First-principles data

1. rhombohedral C6H14Cl6N2Pt (R-3m, #166): r2SCAN+rVV10 shifted to the HSE06 gap refractive index in the long-wavelength limit 1.88, high-frequency dielectric constant 3.52, refractive index n (λ = 589 nm) 1.93, long-wavelength refractive-index anisotropy 0.003, birefringence at a wavelength of 589 nm 0.002, Abbe number 20
2. monoclinic B4C (Cm, #8): r2SCAN shifted to the HSE06 gap refractive index in the long-wavelength limit 2.58, high-frequency dielectric constant 6.64, refractive index n (λ = 589 nm) 2.66, long-wavelength refractive-index anisotropy 0.051, birefringence at a wavelength of 589 nm 0.056, Abbe number 27 [observed: B4C (R-3m): refractive index = 3.19 (at 18500 nm)]
3. RbFeNpN3 (P-1): r2SCAN shifted to the HSE06 gap refractive index in the long-wavelength limit 2.77, high-frequency dielectric constant 7.68, refractive index n (λ = 589 nm) 3.13, long-wavelength refractive-index anisotropy 1.324, birefringence at a wavelength of 589 nm 2.972, direct absorption onset at α = 1 μm⁻¹ 1.68 eV
4. Ba4Ga4SnSe12 (P-421c): r2SCAN+rVV10 shifted to the HSE06 gap refractive index in the long-wavelength limit 2.46, high-frequency dielectric constant 6.04, refractive index n (λ = 589 nm) 2.65, long-wavelength refractive-index anisotropy 0.074, birefringence at a wavelength of 589 nm 0.109, direct absorption onset at α = 1 μm⁻¹ 2.47 eV
5. monoclinic Cu5MnBr12 (copper manganese bromide) (C2/m, #12): r2SCAN+U+rVV10 shifted to the HSE06 gap refractive index in the long-wavelength limit 2.38, high-frequency dielectric constant 5.65, refractive index n (λ = 589 nm) 2.84, long-wavelength refractive-index anisotropy 0.765, birefringence at a wavelength of 589 nm 1.420, direct absorption onset at α = 1 μm⁻¹ 1.61 eV
6. Tl2Nb6VCl18 (R-3): r2SCAN+U shifted to the HSE06 gap refractive index in the long-wavelength limit 2.66, high-frequency dielectric constant 7.06, refractive index n (λ = 589 nm) 2.13, long-wavelength refractive-index anisotropy 0.040, birefringence at a wavelength of 589 nm 0.075, direct absorption onset at α = 1 μm⁻¹ 1.37 eV
7. rhombohedral Rb2Hg(SeO3)2 (R-3m, #166): r2SCAN shifted to the HSE06 gap refractive index in the long-wavelength limit 1.83, high-frequency dielectric constant 3.34, refractive index n (λ = 589 nm) 1.86, long-wavelength refractive-index anisotropy 0.131, birefringence at a wavelength of 589 nm 0.144, Abbe number 31
8. monoclinic BiIrCl6 (bismuth iridium chloride) (C2, #5): r2SCAN shifted to the HSE06 gap + spin-orbit coupling refractive index in the long-wavelength limit 2.13, high-frequency dielectric constant 4.52, refractive index n (λ = 589 nm) 2.26, long-wavelength refractive-index anisotropy 0.135, birefringence at a wavelength of 589 nm 0.200, direct absorption onset at α = 1 μm⁻¹ 2.66 eV
9. monoclinic C18H14N2O (C2/c, #15): r2SCAN+rVV10 shifted to the HSE06 gap refractive index in the long-wavelength limit 2.01, high-frequency dielectric constant 4.04, refractive index n (λ = 589 nm) 2.28, long-wavelength refractive-index anisotropy 0.786, birefringence at a wavelength of 589 nm 1.306, direct absorption onset at α = 1 μm⁻¹ 2.65 eV
10. triclinic C28H22Cd3O20P4 (P-1, #2): r2SCAN+rVV10 shifted to the HSE06 gap refractive index in the long-wavelength limit 1.77, high-frequency dielectric constant 3.13, refractive index n (λ = 589 nm) 1.81, long-wavelength refractive-index anisotropy 0.290, birefringence at a wavelength of 589 nm 0.336, Abbe number 23
11. trigonal SrMgHgF6 (strontium magnesium mercury fluoride) (P-31c, #163): r2SCAN shifted to the HSE06 gap refractive index in the long-wavelength limit 1.49, high-frequency dielectric constant 2.23, refractive index n (λ = 589 nm) 1.50, long-wavelength refractive-index anisotropy 0.032, birefringence at a wavelength of 589 nm 0.034, Abbe number 61
12. monoclinic VOBrCl (C2, #5): r2SCAN+U+rVV10 shifted to the HSE06 gap refractive index in the long-wavelength limit 2.22, high-frequency dielectric constant 4.93, refractive index n (λ = 589 nm) 2.36, long-wavelength refractive-index anisotropy 0.174, birefringence at a wavelength of 589 nm 0.220, Abbe number 9.1
13. monoclinic Cs3LaHo2Se6 (cesium lanthanum holmium selenide) (C2/m, #12): r2SCAN+rVV10 shifted to the HSE06 gap refractive index in the long-wavelength limit 2.27, high-frequency dielectric constant 5.14, refractive index n (λ = 589 nm) 2.41, long-wavelength refractive-index anisotropy 0.074, birefringence at a wavelength of 589 nm 0.102, Abbe number 11
14. trigonal CsNiRuCl6 (cesium nickel ruthenium chloride) (P312, #149): r2SCAN+U+rVV10 shifted to the HSE06 gap refractive index in the long-wavelength limit 1.83, high-frequency dielectric constant 3.34, refractive index n (λ = 589 nm) 1.91, long-wavelength refractive-index anisotropy 0.075, birefringence at a wavelength of 589 nm 0.143, direct absorption onset at α = 1 μm⁻¹ 2.23 eV
15. triclinic C18H10FeN4 (P-1, #2): r2SCAN+rVV10 shifted to the HSE06 gap refractive index in the long-wavelength limit 1.92, high-frequency dielectric constant 3.69, refractive index n (λ = 589 nm) 2.34, long-wavelength refractive-index anisotropy 0.175, birefringence at a wavelength of 589 nm 0.932, direct absorption onset at α = 1 μm⁻¹ 2.02 eV
16. cubic Cs2AgVBr6 (cesium silver vanadium bromide) (Fm-3m, #225): r2SCAN+U+rVV10 shifted to the HSE06 gap refractive index in the long-wavelength limit 2.01, high-frequency dielectric constant 4.04, refractive index n (λ = 589 nm) 2.12, direct absorption onset at α = 1 μm⁻¹ 2.53 eV, calculated absorption onset energy minus bandgap 0.02 eV, direct absorption onset at α = 10 μm⁻¹ 3.47 eV